Simulation summary

* Bi2MgTe4 [C2/m], (10-2) surface: r²SCAN+rVV10 γ_surf 0.40 J/m²
* Al5BiSi2Te4 [C2/m, #12]: r²SCAN+D4 G-modulus 17 GPa, Young modulus 43 GPa